Calculated properties

Calculations on TiMo3N4 (P-3m1) with GGA-PBEsol yield a softest optical mode frequency at q = 0 (negative if unstable) of 136.6 cm-1, a phonon contribution to the basal-plane electrical resistivity at 300 K of 20.57 uOhm cm, a phonon-limited resistivity along the c axis at 300 K of 51.08 uOhm cm, an EPC constant λ of 0.707 and an electron mean free path at 300 K of 3.797 nm.